Mg2Si2P2SbAs (P1) / HSE06 (remark: doubtful: it includes the strain energy of another functional's geometry) / alloy formation enthalpy from the Cc parent compounds MgSiPAs and MgSiPSb 9.818 meV per atom